Computed values

At the PBEsol level, the band of the Hf-O stretch of O bonded to B and Hf (one mode per cell) at the reacting site after the step B-O-H* + HfCl4 → B-O-HfCl3* + HCl (earlier: BCl3 binds at O-H and loses Cl as HCl, then H2O replaces the grafted group's Cl with OH, releasing HCl (twice)) on hydroxylated (101) face of α-cristobalite SiO₂ with 4.9 OH nm⁻² present as single silanols (slab model with a cell area of 1.6 nm²) (remark: the product may have lower forms) shows a mean bond length ⟨r⟩ of the stretching bonds of 2.064 Å.
At the r²SCAN+rVV10 level, the band of the C-H stretch of CH3 bonded to C (the highest in wavenumber of 3 such; 2 modes per cell) at the reacting site after the step Cu(acac)2 → Cu(acac)* + acac* on adsorbate-free Ru(0001) (slab model with a cell area of 1.0 nm²) (remark: the product may have lower forms) shows a mean bond length ⟨r⟩ of the stretching bonds of 1.098 Å and a bond-projected interatomic force constant in Cartesian coordinates of 28.8 eV/Å².
At the rev-vdW-DF2 level, the band of the W-C stretch of CH bonded to two C and W (mixed with the skeletal bend at CH bonded to two C and two W; skeletal bend at CH bonded to two C and W; the lower in wavenumber of 2 such; one mode per cell) at the reacting site after the step aniline → NHPh* + H* (aniline dissociates at a bond to H) on adsorbate-free W(110) (slab model with a cell area of 1.1 nm²) (remark: the product may have lower forms) shows a mean bond length ⟨r⟩ of the stretching bonds of 2.250 Å.
According to PBEsol, the band of the symmetric Mo-Cl stretch of Cl bonded to Mo (mixed with the motion of the slab's own bonds; one mode per cell) at the reacting site before the step O-MoCl4* + H2O → O-MoCl3(OH)* + HCl (earlier: MoCl5 binds at O-H and loses Cl as HCl) on OH-terminated α-Al₂O₃(0001) with 15.3 bridging OH nm⁻² (slab model with a cell area of 1.4 nm²) has a mean bond length ⟨r⟩ of the stretching bonds of 2.319 Å.
According to PBEsol, the band of the antisymmetric Hf-O stretch of O bonded to four Hf (one mode per cell) at the reacting site after the step HfCl3* → HfCl2* + Cl* (earlier: HfCl4 dissociates at its bond to Cl) on clean monoclinic HfO₂(1̄11) surface (slab model with a cell area of 1.3 nm²) (remark: the product may have lower forms) has a mean bond length ⟨r⟩ of the stretching bonds of 2.104 Å.
At the rev-vdW-DF2 level, the band of the symmetric Co-C stretch of CH bonded to two C and Co (one mode per cell) at the reacting site after the step CoCp(CO)2 → Co(C5H5)(CO)* + CO* on bare Ir(111) (1.0 nm² cell) (remark: the product may have lower forms) shows a mean bond length ⟨r⟩ of the stretching bonds of 2.076 Å.
At the PBEsol level, the band of the antisymmetric W-F stretch of F bonded to W (one mode per cell) at the reacting site after the step O-H* + WF6 → O-WF5* + HF on amorphous InGaZnO₄ slab bearing 6.9 OH per square nanometer of surface (slab model with a cell area of 1.2 nm²) (remark: one small patch, and a learned potential made the glass; the product may have lower forms) shows a mean bond length ⟨r⟩ of the stretching bonds of 1.914 Å.
At the PBEsol level, the band of the symmetric Si-O stretch of O bonded to C and Si (mixed with the Si-C stretch of CH2 bonded to C and Si; skeletal bend at Si bonded to C, N and two O; the higher in wavenumber of 2 such; one mode per cell) at the reacting site after the step N-H* + Si(nPr)(OMe)3 → N-Si(nPr)(OMe)2* + MeOH on β-Si3N4(0001) with 6.0 NH2 and 6.0 NH per nm² (1.5 nm² cell) (remark: the product may have lower forms) shows a mean bond length ⟨r⟩ of the stretching bonds of 1.668 Å.
At the PBEsol level, the band of the symmetric Ga-N stretch of NH bonded to three Ga (7 modes per cell) on GaN(101̄0) slab with a single H adsorbed on every top-layer N and a single OH on every top-layer Ga (slab model with a cell area of 1.0 nm²) shows a mean bond length ⟨r⟩ of the stretching bonds of 1.945 Å.
According to r²SCAN+rVV10, the band of the symmetric Ru-Al stretch of Al bonded to eight Al and Ru (mixed with the motion of the slab's own bonds; one mode per cell) at the reacting site after the step RuCp2 → Ru(C5H5)* + C5H5* on adsorbate-free Al(111) (slab model with a cell area of 1.1 nm²) (remark: the product may have lower forms) has a mean bond length ⟨r⟩ of the stretching bonds of 2.368 Å and a bond-projected interatomic force constant in Cartesian coordinates of 7.5 eV/Å².
According to r²SCAN+rVV10, the band of the C-H stretch of CH bonded to two C and Hf (8 modes per cell) at the reacting site after the step Si-H* + Hf(MeCp)2Me(OMe) → Si-Hf(MeCp)2(OMe)* + CH4 on Si(100)-(2×1) with the dangling bond of each dimer atom saturated by H (slab model with a cell area of 1.2 nm²) (remark: the product may have lower forms) has a mean bond length ⟨r⟩ of the stretching bonds of 1.081 Å and a bond-projected interatomic force constant in Cartesian coordinates of 33.4 eV/Å².
According to rev-vdW-DF2, the band of the Zn-O stretch of OH bonded to Zn (4 modes per cell) on hydroxylated (101̄0)-oriented wurtzite ZnO surface with 3.0 × 10¹⁴ terminal OH, 3.0 × 10¹⁴ bridging OH and 3.0 × 10¹⁴ H₂O per cm² (slab model with a cell area of 1.3 nm²) has a mean bond length ⟨r⟩ of the stretching bonds of 1.946 Å.
According to r²SCAN+rVV10, the band of the antisymmetric C-H stretch of CH3 bonded to Si (2 modes per cell) at the reacting site after the step SiMe3(NMe2) → SiMe3* + NMe2* on adsorbate-free Mo(110) (slab model with a cell area of 1.1 nm²) (remark: the product may have lower forms) has a mean bond length ⟨r⟩ of the stretching bonds of 1.094 Å and a bond-projected interatomic force constant in Cartesian coordinates of 30.2 eV/Å².
At the PBEsol level, the band of the symmetric N-C stretch of CH3 bonded to N (one mode per cell) at the reacting site after the step SiMe3(NMe2) → SiMe3* + NMe2* on adsorbate-free Cu(110) (slab model with a cell area of 1.1 nm²) (remark: the product may have lower forms) shows a mean bond length ⟨r⟩ of the stretching bonds of 1.457 Å.
At the r²SCAN+rVV10 level, the band of the C-H stretch of CH3 bonded to C (the lower in wavenumber of 2 such; one mode per cell) at the reacting site before the step Et* + H* → C2H6 (earlier: C2H6 dissociates at a bond to H) on bare Rh(111) (1.0 nm² cell) shows a mean bond length ⟨r⟩ of the stretching bonds of 1.115 Å and a bond-projected interatomic force constant in Cartesian coordinates of 23.8 eV/Å².